DFT results

B3LYP-D4/C-PCM gives TS2 of Si-O bond cleavage in the SiO2 model cluster Si(OH)F2-OSiH3 under aqueous acid hydrolysis with H3O⁺ (6 further explicit waters, etchant at 1 mol/L, associative path; at this point: H transfer) a Si(central)–O(leaving) bond length of 1.653 Å and a magnitude of the imaginary wavenumber of 353 cm^-1.
hybrid DFT (HSE06) gives W on Hf's site next to interstitial H in HfZrO4 (space group Pc) (net spin 1 μB at charge +2 and 2 μB at charge +1, in a metastable form at charge +2) (remark: the pair isn't bound at some charges; such energies were too low in their lab check) a vertical emission energy for radiative capture of an electron by the defect in charge state +2 of 1.68 eV and an optical ionization energy (vertical) for electron detrapping from charge +1 of 3.44 eV.
r²SCAN molecular dynamics gives the recoil ejection of F from the surface of surface obtained by adding 7.6 F atoms per nm² to bare Mo(100) (fluorine at a depth of 0.01 Å from the slab's highest atom, attached through 2 F–Mo bonds, recoiling perpendicularly outward, 0 K, 0.79 nm² cell) (remark: not checked against measurements; the fragment may still share charge with the slab where its flight was stopped) an estimated outward translational energy of the desorbed F atom after a recoil of 6.058 eV of 0.22 eV.
hybrid DFT (HSE06) gives an N atom (bonded to 1 N at 1.33 Å and 2 Si at 1.74 to 1.79 Å; 2.6 Å from the defect's centre; 5.2 Å into the amorphous Si3N4 from the interface) at interstitial O (charge +1; spin moment 1 μB; 2.9 Å into the amorphous Si3N4 from the interface) in a stack of SiO2 over Si3N4 (remark: one small model of the interface; atoms move off their sites) a nitrogen partial atomic charge (IAO scheme, ground state) of -0.57 e.
PBEsol ΔSCF on r²SCAN+rVV10 geometries gives a surface O atom (bonded to 2 H and In; donating 2 H bonds to O; 0.9 Å above the adsorbate-free surface's top heavy atom) beside reacted HCOOH (split into CHO2 (on In) and H (on O)) on hydroxylated (111)-oriented slab of bixbyite In2O3 with 3.4 bridged OH groups per nm² (at a coverage of 0.56/nm²) (remark: other products may be lower) an O 1s core ionization energy (relative to the vacuum level of the surface with no adsorbate, calibrated using one experimental peak) of 537.64 eV and a binding energy offset of the oxygen 1s photoemission peak from the substrate's own peak of 3.59 eV.
DD-PBE0 on r²SCAN geometries predicts that cobalt interstitial in amorphous Hf2Si2O5N2 (defect charge +3, EF at mid-gap, mean over cells (lowest-energy site in each)) (remark: not checked against measurements; a learned potential made the glass; charge or spin leaves the guest in some cells; this method may prefer other sites) has a solution energy relative to a free cobalt atom of -1.20 eV.
DFT (r2SCAN) gives H interstitial in amorphous SnO2 (charge state q = +1, hydroxyl with r(O–Sn) = 2.04, 2.11 Å and r(H···O) = 1.85 Å to the next O) (remark: a learned potential made the glass; this method's wavenumbers just missed their lab check) a harmonic O-H stretching frequency of 3345 cm^-1, a bond length d(O-H) of 0.986 Å and a net atomic charge of H from Bader analysis of 0.67 e.
DFT (PBEsol) gives zinc blende AlN with P on 8.33% of the anion sites (stress-free, Al48P4N44 cell) (remark: not checked against measurements) an a lattice parameter of 4.460 Å.
rev-vdW-DF2 predicts that an ordered monolayer of the thiol C12H23F3S (R-SH → RS* + ½ H2, R = 12,12,12-trifluorododecyl) on bare (100)-oriented TiN surface (3.2 × 10¹⁴ molecules/cm², 2 per cell) (remark: this kind of calculation missed its lab check; such tilts were far too large) has a tail tilt ⟨θ⟩ from the surface normal of 55 deg.
spin-polarized r²SCAN+rVV10 on geometries relaxed without spin gives a shorted capacitor of polar (Pca21) Hf0.5Zr0.5O2 (001) between W(110) electrodes (8 cation planes thick, ordered alloy, bcc W strained to fit the film, abrupt single-domain model, polarization counted from cubic fluorite, with V in place of all the outermost cations and 1/2 O added for each outermost cation at its top interface, at the top electrode) (remark: the same calculation in r2SCAN+rVV10 missed its lab check; sensitive to spin; includes any change in the interface's bonding) a change in electron barrier height on polarisation reversal (pointing away from the electrode minus towards it) of -0.41 eV.
ωB97M-V//r²SCAN+rVV10 gives the reaction O-Sb(OEt)2* + Se(SiMe3)2 → O-Sb(OEt)(Se(SiMe3))* + SiMe3(OEt) (ligand swap with a co-reactant; following O-H* + Sb(OEt)3 → O-Sb(OEt)2* + EtOH; the grafted Sb is bonded to one O of the surface) on α-cristobalite SiO2(101) with 4.9 single silanols per nm² (1.63 nm² cell) (remark: not checked against measurements) an activation energy from the adsorbed state of 1.02 eV, a transition-state energy relative to the separated reactants of 0.20 eV and a reverse activation energy from the adsorbed products of 0.79 eV.
DFT (PBEsol) gives Pbca-phase ZrO2:Sr (Sr on 3.12% of cation sites) with compensating vacancies on 1.56% and further uncompensated vacancies on 3.12% of O sites (0 GPa, Zr31SrO61 quasirandom supercell, single configuration) (remark: not checked against measurements) a relative energy with respect to the ferroelectric Pca2_1 phase of -9.6 meV per formula unit.
DFT (r2SCAN) gives an O atom (bonded to 2 Ga and 1 Zn; 3.23 Å from the defect) at interstitial H (charge +1; as a hydroxyl; nearest metals Ga at 2.4 Å, Ga at 2.6 Å, Zn at 2.6 Å, Ga at 2.6 Å and Zn at 3.2 Å) in amorphous oxide of Ga and Zn in the atomic ratio 2:1 (remark: such values missed their lab check; a learned potential made the glass) a ¹⁷O C_Q of 5.48 MHz and an EFG asymmetry parameter η of 0.47.
hybrid DFT (HSE06) predicts that an O vacancy with added 2 F near the interface of SiO2 on Si(001) (model 3) (z = 0.3 Å into Si, with z = 0 at interface 1) (remark: one site in one model; includes a wider rearrangement of the stack; not checked against measurements) has a passivation energy E_pass vs. molecular F2 (EF = Ev + Eg/2 of Si, exothermic if negative) of -7.95 eV and a passivation reaction energy (negative if exothermic) from 2 HF, releasing H2 (Fermi level at mid-gap of Si) of -2.14 eV.
rev-vdW-DF2 predicts that the band of the skeletal bend at Si bonded to C, N and two O (mixed with the skeletal bend at C bonded to two C and Si; skeletal bend at CH bonded to two C; the 2nd highest in wavenumber of 3 such; one mode per cell) at the reacting site after the step N-H* + SiPh(OMe)3 → N-SiPh(OMe)2* + MeOH on β-Si3N4(0001) (NH2: 6.0 nm⁻², NH: 6.0 nm⁻²) (computational cell 1.5 nm² in area) (remark: not checked against measurements; the product may have lower forms; less sure, as it couples to atoms that were held) has an IIR per cell (E ⊥ surface) of 17 km/mol.
rev-vdW-DF2 predicts that the reaction 7 AlH3(N(CH3)3)(g) + 3 [CuCl]3(g) → Cu9Al4(s) + 3 AlCl3(g) + 7 N(CH3)3(g) + 21/2 H2(g) (remark: this method missed its lab check, putting depositions too far uphill) has a reaction energy from total electronic energies of -13.74 eV, a ΔG_rxn (200 °C, each gas at 1 bar) of -19.69 eV, a ΔG_rxn (300 °C, each gas at 1 bar) of -20.84 eV and a ΔG_rxn (400 °C, each gas at 1 bar) of -22.01 eV.
r²SCAN on r²SCAN+rVV10 geometries predicts that a free-standing (0001) film of 4 cation layers cut from hexagonal (P-3m1) La2O3 (indexed on a 3.9 × 3.9 × 6.1 Å cell, 2×2 cell, with 3 HF taken up on each face per 53 Å² cell) (remark: not checked against measurements; the film left that phase as it relaxed, and what it became depends on the search; the phase may yet survive in DFT; sensitive to the arrangement of H) has a size of the vacuum-level shift from one face to the other of 0.00 eV.
ωB97M-V/SMD//B3LYP-D4 predicts that the second transition state in the aqueous oxidation of the Si-Si bond of SiH3-SiH3 (a cluster model of silicon) by H2O2 with HCl (3 further explicit waters, etchant at 1 mol/L, its parts already together, multistep oxidation; at this point: Si-O forms, Si-Si breaks and O-O breaks) has a Wiberg bond order between the central Si and the leaving Si of 0.86, a charge of the central Si in Knizia's intrinsic atomic orbital scheme of 0.58 e and an IAO charge on the leaving Si of 0.33 e.
r²SCAN+rVV10 gives the reaction Mn* + Cl* + NH3(g) → Mn(NH2)* + HCl(g) at a top Mn atom (originally bonded to 5 Cl) on MnCl2(10-14) (periodic surface cell, 1.58 nm² in area) (remark: not checked against measurements) a ligand-uptake reaction energy of 0.98 eV.
LAK on r²SCAN geometries gives an In atom (bonded to 6 O; 2.85 Å from the defect) at interstitial H (charge +1; as a hydroxyl; nearest metals Zn at 2.4 Å, In at 2.5 Å, Zn at 2.5 Å, In at 2.9 Å and Zn at 3.1 Å) in amorphous oxide of In and Zn in the atomic ratio 2:1 (remark: such values missed their lab check, which had only other elements; a learned potential made the glass) a ¹¹⁵In quadrupolar coupling constant C_Q of -180 MHz.
rev-vdW-DF2 gives migration of the F atom deeper into PtSi at its Si-terminated (011) surface (b shortest, c longest axis, 1.3 F atoms/nm², from the most stable site on top to the most stable one up to 2.37 Å below the surface) (remark: not checked against measurements; the saddle leads to a state with a displaced host atom) an overall barrier height excluding zero-point energy of 4.32 eV, a ΔZPE‡ of -0.01 eV and a rate prefactor ν at 300 °C of 2.1e+12 s⁻¹.
hybrid DFT (HSE06) predicts that monoclinic P21/c Hf0.5Zr0.5O2 co-doped with Sr (3.12%) and W (3.12%) on the cation sublattice (0 GPa, Hf15Zr15SrWO64 quasirandom supercell, single configuration) (remark: not checked against measurements) has a direction-averaged optical permittivity of 4.42.
DFT (r2SCAN) predicts that P on Al's site in wurtzite AlN (space group P63mc) (charge +2, C3v symmetry, atom: the defect's P, with 4 N as neighbours) has an Einstein frequency along the stiffest axis (all other atoms fixed) of 592 cm^-1, a middle principal Einstein frequency of the atom with the rest of the lattice held fixed of 592 cm^-1 and a ν̃_E (softest axis, all other atoms fixed) of 581 cm^-1.
PBEsol ΔSCF on r²SCAN+rVV10 geometries gives an O atom (in C5H7O2; bonded to C, and to Al of the surface; accepting an H bond from O; O-C 1.28 Å, O-surface Al 1.86 Å) of reacted acetylacetone (enol) (split into C5H7O2 (on Al) and H (on O)) on hydroxylated α-Al2O3(1-102) substrate with 4.1 × 10¹⁴ terminal and 4.1 × 10¹⁴ bridging OH groups per cm² (at a coverage of 0.82/nm²) (remark: not checked against measurements; other products may be lower) a shift in oxygen 1s binding energy from that of oxygen bonded to carbon in acetylacetone vapor of -0.39 eV.
DFT (PBEsol) predicts that layered hexagonal (held flat) AlN with In on 4.17% of the cation sites and Gd on 4.17% of the cation sites (stress-free, one quasi-random Al44In2Gd2N48 cell) (remark: the same calculation in HSE06 missed its lab check; 4f levels left out) has a calculated Eg (counting any defect levels) of 2.7 eV.
hybrid DFT (HSE06) gives W substituting for In near the a-HfO2/a-In3GaZn2O8 interface (0.7 Å from interface 2 in a-In3GaZn2O8, coordinated by 6 O) (remark: one site in one model; one charge is only metastable; the glass itself may hold the carrier; not converged with the cell's size; includes rebonding) a ΔQ = (Σ mi ΔR_i²)^½ between charge states +2 and +1 of 23.0 amu^½ Å.
DFT (r2SCAN) predicts that an In atom (bonded to 6 O; 3.96 Å from the defect) at interstitial H (charge +1; as a hydroxyl; nearest metals Ga at 2.4 Å, In at 2.6 Å, Ga at 2.6 Å, In at 2.9 Å and In at 2.9 Å) in amorphous InGaZnO_x (In/Ga/Zn molar ratio 3/1/1) (remark: such values missed their lab check, which had only other elements; a learned potential made the glass; the sign means little, as η is near 1) has a ¹¹⁵In quadrupolar coupling constant C_Q of -221 MHz and an EFG asymmetry parameter η of 0.93.
DFT (r2SCAN) gives the germanium-zinc pair (Ge_{Ga}–Zn_{Ga}) in monoclinic Ga2O3 (minimum-energy configuration at every charge state) (remark: not checked against measurements) a relaxation volume for q = +1, EF at the VBM of 2.1 Å³ and a relaxation volume ΔV_rel of the +1 charge state, Fermi energy at the conduction band edge of 9.3 Å³.
r²SCAN ΔSCF on r²SCAN+rVV10 geometries gives a C atom (bonded to H, 2 C and Pt, and to Al of the surface) of intact adsorbed Pt(MeCp)Me3 on bare RuAl(110) (coverage 1.00 per nm²) (remark: its lab check passed, but had no case like this; partly dissociated, with a bond stretched by over 18%; at best metastable, as a reacted form is lower) a binding energy of the C 1s photoemission line (zero at the Fermi level, calibrated using one measured line) of 283.65 eV.
ωB97M-V//ωB97X-D3(BJ) gives the gas-phase dissociation PtCl2(cod) → PtCl(cod) + Cl (cod: 1,5-cyclooctadiene) (remark: not checked against measurements) a BDE at 0 K of 3.63 eV.
PBEsol on HSE06 geometries gives an O vacancy with added N (charge +3; spin moment 2 μB; 0.1 Å into the orthorhombic Hf0.5Zr0.5O2 from the interface; nearest its centre are N at 0.0 Å, O at 1.2 Å and Hf at 2.2 Å) in a stack of o-Hf0.5Zr0.5O2(100)/a-SiO2 heterostructure (remark: atoms' shifts narrowly missed their lab check; one small model of the interface; the alloy is an ordered stand-in; includes a wider rearrangement of the stack; atoms move off their sites) a defect-induced initial-state O 1s binding-energy shift for one atom 3.0 Å from the defect center (3rd highest value among 3 site types at that distance) of 0.64 eV, a defect-induced O 1s BE shift without final-state effects (one atom 3.0 Å from the defect center, 2nd highest signed value of the 3 site types there) of 0.71 eV, an initial-state O 1s core-level shift (CLS) in binding energy due to the defect for a single atom at 3.0 Å from its centre (highest in value of 3 inequivalent sites there) of 1.15 eV, an initial-state Si 2p binding energy shift due to the defect, for a single atom 3.1 Å from the defect centre of 0.97 eV, an initial-state contribution to the defect-induced O 1s binding-energy shift ΔEB of an individual atom 3.1 Å from the defect center (algebraically lower of 2 distinct shifts at that distance) of 0.43 eV and an initial-state contribution to the defect-induced O 1s binding-energy shift ΔEB of an individual atom 3.1 Å from the defect center (algebraically higher of 2 distinct shifts at that distance) of 0.68 eV.
DFT (r2SCAN) gives an O atom (bonded to 1 In, 2 Ga and 1 Zn; 2.69 Å from the defect) at an O vacancy (charge +2; the missing O was bonded to 1 In, 1 Ga and 2 Zn; nearest metals Ga at 2.0 Å, Zn at 2.1 Å, Zn at 2.5 Å, In at 2.7 Å and Ga at 3.5 Å) in amorphous InGaZnO_x (In/Ga/Zn molar ratio 1/3/2) (remark: not checked against measurements; a learned potential made the glass; includes a lasting rearrangement of the glass; without the cell's charged background, about 0.2 eV higher per unit of positive charge; with the core hole its sign may differ) an initial-state chemical shift of the O 1s binding energy from its mean in the defect-free film of 0.36 eV and an O 1s BE shift (initial state only, same atom, defective minus pristine) of 0.84 eV.